Calculated properties

According to HSE06 hybrid DFT, Sr2IrCd in Cm has a transverse elastic wave velocity in the polycrystal of 1.138 km s⁻¹ and a Debye characteristic temperature from elastic data of 115.6 K.
At the DFT (PBEsol) level, Sc₂Zr₂Si₃GeAs₄ in No. 42 shows a transverse elastic wave velocity in the polycrystal of 2.937 km s⁻¹ and a Debye characteristic temperature from elastic data of 373.7 K.
According to PET-OMat-S (machine-learned potential), ordered HgAs₀.₂₅P₁.₇₅ in No. 1 has a transverse elastic wave velocity in the polycrystal of 2.011 km s⁻¹ and a Debye characteristic temperature from elastic data of 230.1 K.
At the HSE06 hybrid DFT level, InGaAl₂Sb₄ in No. 82 shows a transverse elastic wave velocity in the polycrystal of 2.494 km s⁻¹ and a Debye characteristic temperature from elastic data of 263.8 K.
According to DFT (PBEsol), TaV₂C₃ in No. 187 has a transverse elastic wave velocity in the polycrystal of 3.875 km s⁻¹ and a Debye characteristic temperature from elastic data of 601.0 K.
According to r2SCAN meta-GGA, Sc2S2Se in Immm has a transverse elastic wave velocity in the polycrystal of 3.349 km s⁻¹ and a Debye characteristic temperature from elastic data of 389.5 K.
According to PET-OMat-S (machine-learned potential), TaNb₃Pt in No. 8 has a transverse elastic wave velocity in the polycrystal of 2.178 km s⁻¹ and a Debye characteristic temperature from elastic data of 280.6 K.
At the DFT (PBEsol) level, Ti₄NbMo₃N₄ in No. 107 shows a transverse elastic wave velocity in the polycrystal of 3.839 km s⁻¹ and a Debye characteristic temperature from elastic data of 561.0 K.
At the SevenNet-0 (machine-learned potential) level, KTiF₂BrCl in No. 139 shows a transverse elastic wave velocity in the polycrystal of 2.458 km s⁻¹ and a Debye characteristic temperature from elastic data of 289.2 K.
According to PET-MAD-S 1.6 (machine-learned potential), Zn₂Cd₄Te₅Se in No. 8 has a transverse elastic wave velocity in the polycrystal of 1.629 km s⁻¹ and a Debye characteristic temperature from elastic data of 171.9 K.
According to DFT (PBEsol), Cs2Al2As2S in C2/m has a transverse elastic wave velocity in the polycrystal of 2.124 km s⁻¹ and a Debye characteristic temperature from elastic data of 228.6 K.
At the DFT (PBEsol) level, In2TeN in P4/mmm shows a transverse elastic wave velocity in the polycrystal of 2.255 km s⁻¹ and a Debye characteristic temperature from elastic data of 267.3 K.
At the DFT (PBEsol) level, ordered AlAs₀.₅Sb₀.₅ in No. 115 shows a transverse elastic wave velocity in the polycrystal of 2.888 km s⁻¹ and a Debye characteristic temperature from elastic data of 323.4 K.
At the DFT (PBEsol) level, Ca₄Mg₂Te₅S in No. 12 shows a transverse elastic wave velocity in the polycrystal of 2.511 km s⁻¹ and a Debye characteristic temperature from elastic data of 273.1 K.
According to HSE06 hybrid DFT, PtAu₂Cu in No. 65 has a transverse elastic wave velocity in the polycrystal of 1.596 km s⁻¹ and a Debye characteristic temperature from elastic data of 214.3 K.
According to r2SCAN meta-GGA, OsRuSe4 in P21/c has a transverse elastic wave velocity in the polycrystal of 3.417 km s⁻¹ and a Debye characteristic temperature from elastic data of 431.3 K.
At the SevenNet-0 (machine-learned potential) level, Ca₄Rh₂NiPdZn₂ in No. 8 shows a transverse elastic wave velocity in the polycrystal of 1.955 km s⁻¹ and a Debye characteristic temperature from elastic data of 238.7 K.
According to PET-OMat-S (machine-learned potential), Cd₂SnPbPSb₃ in No. 1 has a transverse elastic wave velocity in the polycrystal of 1.669 km s⁻¹ and a Debye characteristic temperature from elastic data of 171.1 K.
At the HSE06 hybrid DFT level, InGa3P2Sb2 in Pm shows a transverse elastic wave velocity in the polycrystal of 2.687 km s⁻¹ and a Debye characteristic temperature from elastic data of 301.1 K.
According to DFT (PBEsol), ScCoC2 in Amm2 has a transverse elastic wave velocity in the polycrystal of 4.520 km s⁻¹ and a Debye characteristic temperature from elastic data of 690.0 K.
According to PET-OMAD-S (machine-learned potential), Pd₉AlSn₂ in No. 164 has a transverse elastic wave velocity in the polycrystal of 2.338 km s⁻¹ and a Debye characteristic temperature from elastic data of 315.3 K.
At the DFT-LDA level, YTi2AlC in P4/mmm shows a transverse elastic wave velocity in the polycrystal of 4.486 km s⁻¹ and a Debye characteristic temperature from elastic data of 580.7 K.
According to DFT (PBEsol), ordered Sr₀.₅Ba₀.₅O₂ in No. 12 has a transverse elastic wave velocity in the polycrystal of 2.762 km s⁻¹ and a Debye characteristic temperature from elastic data of 373.0 K.
According to r2SCAN meta-GGA, SrAu2SiS3Se in P1 has a transverse elastic wave velocity in the polycrystal of 1.199 km s⁻¹ and a Debye characteristic temperature from elastic data of 137.8 K.